rev-vdW-DF2 predicts that the band of the Si-O stretch of O bonded to three Al and Si (mixed with the symmetric Al-O stretch of O bonded to three Al and Si; one mode per cell) at the reacting site after the step SiMe3Cl → SiMe3* + Cl* on bare α-Al2O3(0001) (1.4 nm² cell) (remark: such values missed their lab check in r2SCAN+rVV10; other bonds also changed, which the equation doesn't show; the product may have lower forms) has a harmonic normal-mode frequency of 738 cm^-1.
r2SCAN+rVV10 predicts that an unsupported (112) nanosheet comprising 8 cationic layers of t-HfO2 (P42/nmc) (indices referred to a 3.6 × 3.6 × 5.2 Å cell, 1 O adsorbed as peroxide per 36 Å² surface cell on each side) (remark: not checked against measurements) has an avg. bond length (cation layer no. 1 from the surface, top/bottom avg.) of 2.101 Å, an avg. bond length (cation layer no. 2 from the surface, top/bottom avg.) of 2.137 Å, an avg. bond length (cation layer no. 3 from the surface, top/bottom avg.) of 2.169 Å and an avg. bond length (cation layer no. 4 from the surface, top/bottom avg.) of 2.128 Å.
HISS + transition-state theory with r2SCAN prefactors predicts that hydrogen interstitial in low-density a-InGaZnO4 with a density of 5.24 g cm⁻³ (independent structural model 1 with 168 atoms) (remark: a learned potential made the glass; the activation energy is too high, to judge by measurements) has a log10 of the defect diffusion coefficient in cm²/s for charge state +1 at 100 °C of -16.7 and a log10 of the defect diffusion coefficient in cm²/s for charge state +1 at 200 °C of -13.3.
RPBE//rev-vdW-DF2 gives Ir(CH2CHCH2)3 adsorbed on Ir(211) precovered with 5.5 H per nm² (1.82 nm² cell) (remark: the same calculation in rev-vdW-DF2 missed its lab check on clean surfaces) a surface binding energy of the adsorbate, E_b (negative if bound) of -0.66 eV and a ΔE_ads relative to the clean surface (positive = weaker adsorption) of 2.19 eV.
rev-vdW-DF2 gives CH3CH(CH3)NC(C)NCH(CH3)CH3 on Co/Si-terminated CoSi2(110) a Bader charge on the adsorbate (net) of -2.46 e, an adsorption-induced work function change at a coverage of one adsorbate per 1.62 nm² of -0.76 eV and a highest-frequency harmonic mode of the adsorbate of 3025 cm^-1.
rev-vdW-DF2 gives the AlH3(N(CH3)3) adsorbate on the Al,Ni-terminated NiAl(110) slab bearing 2.1 preadsorbed PF3 per nm² (lateral cell area: 0.94 nm²) a Bader charge on the adsorbate (net) of 0.47 e, an adsorption-induced work function change of -1.47 eV and a highest-frequency harmonic mode of the adsorbate of 3068 cm^-1.
harmonic transition-state theory on r2SCAN+rVV10//rev-vdW-DF2 predicts that the bond-breaking step (CH3)3CNH2* → CH3C(CH2)(CH3)NH2* + hydrogen adatom on molybdenum (110) with a preadsorbed CO density of 10.7 nm⁻² (lateral cell area: 1.12 nm²) (remark: the same calculation in rev-vdW-DF2 missed its lab check on clean surfaces' barriers; any barrier to entering the layer is left out; may be too fast, as any rise to the separated fragments isn't counted) has a log10 of the reactive sticking probability at 300 °C, assuming no blocking by the layer of -4.5.
harmonic transition-state theory on RPBE//rev-vdW-DF2 gives the reaction Cu(iPr-amd)* → Cu(CH3CH(CH2)NC(CH3)NCH(CH3)CH3)* + H* on Al-terminated θ-CuAl2(001) precovered with 0.5 iPr-amd per nm² (1.83 nm² cell, iPr-amd: N,N'-diisopropylacetamidinate) (remark: the surface itself rearranges; may be too fast, as any rise to the separated fragments isn't counted) a log₁₀ of the forward rate constant k_f (s⁻¹) at 200 °C of -8.5, a log₁₀ of the forward rate constant k_f (s⁻¹) at 300 °C of -4.9, a log₁₀ of the forward rate constant k_f (s⁻¹) at 400 °C of -2.4 and a log10 of the reactive sticking probability at 300 °C, assuming no blocking by the layer of -1.9.
ωB97M-V/SMD//B3LYP-D4 gives the third transition state in the aqueous cleavage of the Si-Ge bond of Si(OH)3-Ge(SiH3)3 (a cluster model of SiGe) by F⁻ (3 further explicit waters, etchant at 1 mol/L, associative path; at this point: H transfer) an IAO net charge q(Si) of the central atom of 1.95 e and an IAO charge on the leaving Ge of -0.40 e.
HSE06-D3(BJ)//r2SCAN+rVV10 predicts that the reaction O-H* + SiH(NMe2)3 → O-SiH(NMe2)2* + HNMe2 (first ligand exchange) on hydroxylated monoclinic ZrO2(-111) with 2.3 terminal OH, 2.3 bridging OH and 2.3 H2O per nm² (lateral cell area of 1.33 nm²) (remark: not checked against measurements) has an energy of adsorption before reaction, with negative values for bound states of -1.01 eV, an E(separated products) − E(separated reactants) of -1.25 eV, a ΔE_rxn from the separated reactants to the separated products, at the most favourable site found of -1.49 eV, a ΔE_rxn from the separated reactants to the adsorbed products, prior to desorption of -1.82 eV and a desorption energy E_des (gaseous product) of 0.57 eV.
r2SCAN molecular dynamics predicts that a recoiling Si atom in Si3N4 (β-Si3N4 structure, bonded to 4 N, 182-atom cell at 0 K, kicked about 3° off [0001], 31° from pointing at a bonded neighbour, on a line that passes 0.1 Å from the Si atom 2.9 Å ahead, one trajectory after a recoil of 106 eV) has an E_pot(t = 3.35 fs) − E_pot(perfect crystal) of 19.23 eV, an E_pot(t = 5.15 fs) − E_pot(perfect crystal) of 23.66 eV, an E_pot(t = 7.16 fs) − E_pot(perfect crystal) of 37.87 eV, an E_pot(t = 10.86 fs) − E_pot(perfect crystal) of 40.48 eV, an E_pot(t = 16.69 fs) − E_pot(perfect crystal) of 33.92 eV and an E_pot(t = 24.59 fs) − E_pot(perfect crystal) of 48.86 eV.
r2SCAN+rVV10 with HSE06 band edges + a hydrogenic model with r2SCAN's band mass gives a Ba_Bi center in rhombohedral Bi2Se3 (space group R-3m, #166) (under the most favourable growth conditions for the dopant, Δμ_Ba = -5.07 eV and Δμ_Bi = -1.09 eV relative to the elemental phases) (remark: not checked against measurements) a formation energy in the 0 charge state with the Fermi level at the valence band maximum of 1.35 eV.
HSE06 at r2SCAN's lattice gives interstitial C in 3C-SiC (space group F-43m) (3C polytype, charge 0, D2d symmetry, local vibrational mode: the 2nd highest of 2, 2-fold degenerate) (remark: the ground state's spin is unsure) a mode frequency (harmonic) of 1039 cm^-1.
r2SCAN+rVV10 predicts that the reaction Si-H* + FeCp2 → Si-Fe(C5H5)* + CpH (ligand exchange on a hydrogen-ended surface) on Si(100)-(2×1), with one H on each dimer atom (1.18 nm² cell) (remark: its electronic state is in doubt) has a ZPE(separated products) − ZPE(separated reactants) of 0.00 eV.
binary-encounter-Bethe (BEB) theory on Hartree-Fock orbitals with an ωB97M-V threshold gives gaseous V(tBu)Cl3 (name: (tert-butyl)trichlorovanadium) (remark: not checked against measurements) a peak electron-impact total ionization cross section (TICS) of 21.7 Å² and a peak position of the electron-impact ionization cross section of 76 eV.
binary-encounter-Bethe (BEB) theory on G0W0 levels//ωB97X-D3(BJ) gives gaseous SnCl3(OiPr) (name: trichloro(isopropoxo)tin) (remark: this method missed its lab check) a peak electron-impact total ionization cross section (TICS) of 23.3 Å².
PBEsol at r2SCAN's lattice predicts that Al on Ge's site next to Si on Ge's site in rutile GeO2 (space group P42/mnm) (charge -1, C2v symmetry) has a ⟨d(Si–O)⟩ over 4 O neighbors of the defect Si of 1.789 Å and a ⟨d(Al–O)⟩ over 6 O neighbors of the defect Al of 1.897 Å.
HSE06 on r2SCAN+rVV10 geometries predicts that zinc blende GaN with Li on 8.33% of the cation sites and Ti on 16.7% of the cation sites (stress-free, one quasi-random Ga36Ti8Li4N48 cell) (remark: not checked against measurements) has an energy above the wurtzite phase of 67.0 meV per formula unit.
r2SCAN molecular dynamics gives the P recoil in GaP (space group F-43m, #216) (single 17.2 eV recoil along [0.17 -1 0.01] in a 144-atom cell at 0 K, 4-fold Ga coordination, launched 48° from the vector to a bonded neighbour, initial line of flight passing 1.6 Å from the Ga atom 4.2 Å ahead) an E_pot(t = 38.73 fs) − E_pot(perfect crystal) of 11.63 eV, an E_pot(t = 57.15 fs) − E_pot(perfect crystal) of 11.01 eV, an E_pot(t = 88.67 fs) − E_pot(perfect crystal) of 12.69 eV, an E_pot(t = 130.3 fs) − E_pot(perfect crystal) of 12.67 eV, an E_pot(t = 197.57 fs) − E_pot(perfect crystal) of 12.15 eV and an E_pot(t = 288.86 fs) − E_pot(perfect crystal) of 12.11 eV.
PBE0-D3(BJ) on r2SCAN+rVV10 geometries gives one HCl molecule in organosilica glass (SiCOH) with Si:CH3 = 3:1 (model composition Si30C10O55H30) (bottleneck of one cell, d(center–nearest atom) = 1.07 Å in the unperturbed host, guest–host d_min = 1.76 Å for H···O) (remark: not checked against measurements; the glass is a bond-switching model; one of the path's saddles is unconfirmed, so the barrier may be too low; the top is approximate, as no saddle converged) an E_TS − E_gas for permeation (TS: highest point of the easiest path through the glass, gas: free-gas reference state) of 0.30 eV and an overall diffusion barrier along the optimal minimum-energy path (MEP) through the glass, referenced to the lowest-energy site of 0.74 eV.
DFT-PBEsol gives polar o-Hf0.5Zr0.5O2 with 6.25% of the cations replaced by Sn ((111) layer strained biaxially by -2%, random alloy modelled by a single Hf15Zr15Sn2O64 SQS, no domain walls, long axis as 1 and polarization direction as 3, fluorite taken as the nonpolar reference) (remark: not checked against measurements) an e33 of -1.94 C/m², an e31 of -1.39 C/m², an e32 of -1.69 C/m², an e15 of -0.18 C/m² and an e24 of 0.70 C/m².
r2SCAN ΔSCF on r2SCAN+rVV10 geometries predicts that a surface W atom (bonded to H and 10 W, and to 2 C of the adsorbate; 0.1 Å above the adsorbate-free surface's top heavy atom; one of 2 alike) beside the adsorbed product of the step ZnEt* → Zn* + Et* (earlier: ZnEt2 dissociates at its bond to Et) on W(110) (clean surface) (θ = 0.88 nm⁻²) (remark: its lab check passed, but had no case like this; the product may have lower forms) has a W 4f7/2 core-level binding energy relative to E_F (calibrated against one experimental peak) of 31.36 eV, a binding energy offset of the tungsten 4f7/2 photoemission peak from the substrate's own peak of -0.03 eV, an initial-state contribution to the substrate-referenced tungsten 4f7/2 binding-energy shift of 0.03 eV and a final-state contribution to the W 4f7/2 core-level shift relative to the substrate peak of -0.06 eV.
DFT-r2SCAN predicts that defect complex of N_O and F near the interface of amorphous Al2O3 on amorphous InGaZnO4 (d_int = 6.5 Å (in a-InGaZnO4, from interface #1)) (remark: one site in one model; includes a wider rearrangement of the stack; an unsure charge correction; its depth differs with its charge; not checked against measurements) has a binding energy E_b referenced to an isolated F atom, positive for a bound state, with the defect charge unchanged at +6 of 5.15 eV and a F binding energy with E_F at the valence band edge of a-InGaZnO4 (free-atom reference, positive = bound) of 3.88 eV.
r2SCAN+rVV10 gives the band of the antisymmetric Hf-Cl stretch of Cl bonded to Hf (one mode per cell) at the reacting site after the step Y-O-H* + HfCl4 → Y-O-HfCl3* + HCl (earlier: YCp3 binds at O-H and loses Cp as CpH, then H2O replaces the grafted group's Cp with OH, releasing CpH (twice)) on hydroxylated α-cristobalite SiO2(101) (single silanols, 4.9 OH/nm²) (A_cell = 1.6 nm²) (remark: such values missed their lab check in r2SCAN+rVV10; one OH had gained or lost an atom beforehand, which the equation doesn't show; the product may have lower forms; less sure, as it couples to atoms that were held) a harmonic normal-mode frequency of 359 cm^-1 and a harmonic wavenumber after deuteration (H → D) of 358 cm^-1.
HSE06 on r2SCAN geometries gives an O atom (bonded to 4 In; 3.99 Å from the defect) at an O vacancy holding one H (charge +1; as H on metal; the missing O was bonded to 3 In and 1 Zn; nearest metals Zn at 1.9 Å, In at 2.1 Å, In at 2.2 Å, In at 2.8 Å and Zn at 3.0 Å) in amorphous In-Ga-Zn-O (In:Ga:Zn = 5:1:3) (remark: such values missed their lab check; a learned potential made the glass) a ¹⁷O quadrupole coupling constant (C_Q) of -2.72 MHz.
DD-RSH-CAM predicts that a Se_N center in ScAl7N8 (space group Cm, #8) (alloy with ordered site occupancy, 2a crystallographic site with 4 adjacent aluminum atoms, 1.94 Å away on average) (remark: a lower state may be missing; a further charge may be stable; this method missed its lab check) has a most positive thermodynamically stable charge state of 1 e and a lowest stable net charge of 0.00 e.
RPBE on rescaled r2SCAN geometries predicts that migration of the fluorine interstitial in NbN (space group P-6m2, #187) (remark: not checked against measurements) has a migration energy E_m along [001] excluding zero-point energy of 2.74 eV and an E_m along [001] (incl. r2SCAN ZPE) of 2.70 eV.
ωB97M-V//ωB97X-D3(BJ) gives the reactant complex of the gas-phase protolysis Al(CH3CH(CH3)O)(CH3)2 + CH3C(O)OH → Al(CH3CH(CH3)O)(CH3C(O)O)(CH3) + CH4 (multiplicity = 1) (remark: not checked against measurements) a 298 K enthalpy referenced to the isolated reactants of -85.1 kJ mol⁻¹.
HSE06 on r2SCAN+rVV10 geometries predicts that monoclinic P21/c HfO2 co-doped with Ba (3.12%) and Mo (3.12%) on the cation sublattice (cell and ions relaxed to zero stress, single Hf30BaMoO64 SQS cell) (remark: not checked against measurements) has a ΔE_HOMO relative to the polar Pca2_1 phase, aligned at the anions of 0.06 eV and an E_CBM − E_CBM(polar Pca21 phase), aligned at the anions of -0.16 eV.
r2SCAN on HSE06 geometries predicts that the N_O-C_O associate in HfZrO4 (space group Pc, #7) (polar orthorhombic phase, Hf and Zr in alternate (001) planes, charge 0, spin 1/2, on the O site with 2 Hf and 2 Zr at a mean 2.19 Å and the O site with 2 Hf and 2 Zr at a mean 2.19 Å, about C1 symmetry, nucleus: N with 1 C at 1.43 Å, 2 Zr at 2.15 to 2.17 Å and 2 Hf at 2.41 to 2.56 Å, part of the defect, 1.43 Å from the atom with the most spin) (remark: in a test radical the isotropic part was over 25% off the all-electron value) has an isotropic part of the nitrogen-14 hyperfine tensor of 8.60 MHz and an axial part b of the ¹⁴N hyperfine interaction (A∥ = a_iso + 2b) of 7.38 MHz.
DFT-HSE06 gives the P_Si-P_Si associate in HfSiO4 (space group I4_1/amd, #141) (charge -1, spin 1/2, about C1 symmetry, nucleus: Hf with 8 O at 2.11 to 2.34 Å, 3.78 Å from the atom with the most spin) (remark: this charge is never the stable one; the isotropic part lacks core polarization) an isotropic hyperfine coupling constant of ¹⁷⁷Hf of 13.5 MHz and a ¹⁷⁷Hf dipolar HFC A_dip (A∥ = A_iso + 2A_dip) of 1.12 MHz.
optB88-vdW//rev-vdW-DF2 gives the reaction Ni(CH2CHCH2)(Cp)* → Ni(CH2CHCH2)* + (Cp)* on Ni/Si-terminated NiSi(111) precovered with 3.5 CH3 per nm² (lateral cell area: 1.16 nm²) (remark: the same calculation in rev-vdW-DF2 missed its lab check on clean surfaces' barriers; the barrier may be far too high, as the path may not begin at the reactant's lowest pose; the layer rearranges into a higher form than its reference, and a lower one may exist) a TS energy vs. gas-phase reactant of -0.59 eV.